Sr2RhPt3Si4 (P-4m2) by DFT-PBEsol → electronic density of states near the Fermi level (within about 0.4 eV) 0.465 states/eV per atom
Li2BaCd2Ge2 (R-3m, rhombohedral) by DFT-PBEsol → electronic density of states near the Fermi level (within about 0.4 eV) 0.268 states/eV per atom
Fe3O4 (Fd-3m), Zr substituting for Fe (4-fold site), 4.17% Zr by DFT-r2SCAN (remark: doubtful) → electronic density of states near the Fermi level (within about 0.4 eV) 0.496 states/eV per atom, near-EF spin polarization -99.97 %, total spin magnetic moment of the cell 106 μ_B, maximum local spin moment 3.938 μ_B
Nb2C (Pbcn, orthorhombic) by HISS → electronic density of states near the Fermi level (within about 0.4 eV) 0.298 states/eV per atom
AgInS2 (Pmn2_1, orthorhombic) by DFT-r2SCAN → electronic density of states near the Fermi level (within about 0.4 eV) 0.055 states/eV per atom
NbPd2 (Immm), Zn substituting for Pd, 1 in 18 by r2SCAN+rVV10 → electronic density of states near the Fermi level (within about 0.4 eV) 0.575 states/eV per atom
Ti3Pd5 (P4/mmm, tetragonal), Na at the Ti position (Na_{Ti}) (next to 10 Pd and 4 Ti), on 1 of 12 sublattice sites by DFT-HSE06 → electronic density of states near the Fermi level (within about 0.4 eV) 0.523 states/eV per atom
D019 MoCo3 (P63/mmc), In substituting for Mo, 1 in 6 by DFT-r2SCAN → electronic density of states near the Fermi level (within about 0.4 eV) 0.814 states/eV per atom, near-EF spin polarization -23.99 %, total spin magnetic moment of the cell 9.496 μ_B, maximum local spin moment 0.830 μ_B
Ti3TaSn2 (P-3m1, trigonal), neutral Ta vacancy (V_{Ta}), 54-atom host supercell by r2SCAN+D3(BJ) → electronic density of states near the Fermi level (within about 0.4 eV) 0.745 states/eV per atom
Ag2Cu3In (P3m1, trigonal), Mg at the Ag position (Mg_{Ag}) (site 3 of 4), on 1 of 16 sublattice sites by HSEsol → electronic density of states near the Fermi level (within about 0.4 eV) 0.260 states/eV per atom
Sc5Hf3N8 (R-3m), O substituting for N (next to 3 Hf and 3 Sc), 1 in 16 by DFT-PBEsol → electronic density of states near the Fermi level (within about 0.4 eV) 0.221 states/eV per atom
GaAl2N2As (P1, triclinic) by DFT-r2SCAN → electronic density of states near the Fermi level (within about 0.4 eV) 0.052 states/eV per atom
Hf2Ta4NbC7 (I4mm) by DFT-r2SCAN → electronic density of states near the Fermi level (within about 0.4 eV) 0.279 states/eV per atom
Sc3Ru3ZnGa8 (Pm-3m, cubic), well-separated dopants by OFR2 → electronic density of states near the Fermi level (within about 0.4 eV) 0.405 states/eV per atom
Y2CuAs2 (P6_3/mmc, hexagonal), La at the Y position (La_{Y}), on 1 of 12 sublattice sites by DFT-HSE06 → electronic density of states near the Fermi level (within about 0.4 eV) 0.279 states/eV per atom
HfZrCN (P3m1, trigonal), P at the C position (P_{C}) (site 1 of 3), 8.33% P doping by DFT-r2SCAN → electronic density of states near the Fermi level (within about 0.4 eV) 0.246 states/eV per atom
HfSnS2Te2 (P-3m1, trigonal), neutral antisite Sn on the Te sublattice (Sn_{Te}), 24-atom host supercell by HSE06+D3(BJ) → electronic density of states near the Fermi level (within about 0.4 eV) 0.392 states/eV per atom
Ni4AgCu4Sn3 (Cm, monoclinic), Ga at the Sn position (Ga_{Sn}) (next to 2 Ag, 6 Cu and 4 Ni), on 1 of 9 sublattice sites by r2SCAN+SOC → electronic density of states near the Fermi level (within about 0.4 eV) 0.477 states/eV per atom
PtPdSi (Pnma, orthorhombic), Au at the Pd position (Au_{Pd}), on 1 of 8 sublattice sites by DFT-r2SCAN → electronic density of states near the Fermi level (within about 0.4 eV) 0.174 states/eV per atom
Hf4BN2 (Cmcm), S substituting for N, 1 in 12 by DFT-PBEsol → electronic density of states near the Fermi level (within about 0.4 eV) 0.379 states/eV per atom
Hf2Nb2TiC5 (R3m, rhombohedral) by DFT-HSE06 → electronic density of states near the Fermi level (within about 0.4 eV) 0.232 states/eV per atom
MnGa12 (Im-3, cubic), Fe at the Mn position (Fe_{Mn}), on 1 of 4 sublattice sites by r2SCAN+rVV10 → electronic density of states near the Fermi level (within about 0.4 eV) 0.383 states/eV per atom, near-EF spin polarization -16.56 %, total spin magnetic moment of the cell 10.82 μ_B, maximum local spin moment 3.460 μ_B
Au5CuBi (P4/mmm, tetragonal), Ag at the Cu position (Ag_{Cu}), on 1 of 4 sublattice sites by DFT-PBEsol → electronic density of states near the Fermi level (within about 0.4 eV) 0.355 states/eV per atom
Zr10Ga6C (P-31m, trigonal) by DFT-r2SCAN → electronic density of states near the Fermi level (within about 0.4 eV) 0.752 states/eV per atom